compound; symmetry; case; functional; remark; result
trigonal Ga2Al6N7P; P3m1, trigonal; neutral Al vacancy (V_Al) (site 5 of 6), 48-atom cell, from the pure elements; SG4; doubtful: it includes the strain energy of another functional's geometry; E_f 1.0 eV
Mg2Ge2PAs3; C2; Si substituting for Ge, 1 in 8; HSE06; doubtful: it includes the strain energy of another functional's geometry; substitution energy -0.3 eV
omega-WB2; -; Ir at the W position (Ir_W), 1 in 16; MACE-MPA-0 (machine-learned potential); -; substitution energy 1.1 eV
monoclinic In8Sn3; C2/m, monoclinic; -; HSE12; -; density of electronic states g(E) within roughly 0.4 eV on either side of the Fermi level 0.388 states/eV per atom
hexagonal Ba4Ta2O9; P6_3/m, hexagonal; P at the O position (P_O) (4-fold site), 1 in 18; HSE06; -; "length of lattice vector a 6.084 Å; length of lattice vector c 16.88 Å; avg. dopant–NN distance 2.519 Å; volume change per atom 2.187 %"
monoclinic ZnMoF6; C2/m, monoclinic; -; r²SCAN+rVV10; -; average interlayer spacing 4.055 Å
orthorhombic Cd3Zn2Se2Te3; Imm2, orthorhombic; -; PET-OMat-S (machine-learned potential); -; wavenumber of the lowest-lying optical phonon at the Brillouin zone centre (negative if imaginary) 30.40 1/cm
MnAu2Sn6; Immm; (001) surface, 14.3 Å film; HSE06; -; magnetization M 0.3 μB/atom
orthorhombic Mn2Pt6Ni(010); Fmmm, orthorhombic; 11.3 Å film; PBEsol; not the ground state; "density of electronic states g(E) within roughly 0.2 eV on either side of the Fermi level 1.106 states/eV per atom; spin polarization P close to the Fermi level 28.66 %; highest spin magnetic moment among all atomic sites 3.313 μB"
monoclinic WCl4; C2/m, monoclinic; neutral Cl vacancy (V_Cl) (site 2 of 3), 40-atom cell, Cl-rich; MS-B86bl; doubtful: it includes the strain energy of another functional's geometry; E_f 2.4 eV
MgRuGa2; P21/c; (010) surface, 11.1 Å film; LDA; -; density of electronic states g(E) within roughly 0.2 eV on either side of the Fermi level 0.553 states/eV per atom
Ni3Fe; P4/mmm; (110) surface, 7.0 Å film; PBEsol; -; "average distance from each atom to its closest neighbor 2.410 Å; slab thickness between the outermost nuclei 5.282 Å; shortest interatomic contact 2.394 Å"
triclinic ZnVO3(001); P-1, triclinic; 15.0 Å film; MS1; -; magnetization M 0.2 μB/atom
tetragonal PdCuAsO(100); P4/nmm, tetragonal; 5.8 Å film; r2SCAN; -; "average distance from each atom to its closest neighbor 2.152 Å; slab thickness between the outermost nuclei 4.468 Å; shortest interatomic contact 1.853 Å"
tetragonal Mg5Ni(101); P4/mmm, tetragonal; 9.0 Å film; PBEsol; -; surface energy γ 0.9 J/m^2
cubic Ba2FeTaO6; Fm-3m, cubic; neutral Fe vacancy (V_Fe), 40-atom cell; MS-B86bl; not the ground state; "total spin moment m_s of the cell 14.07 μB; highest spin magnetic moment among all atomic sites 3.733 μB"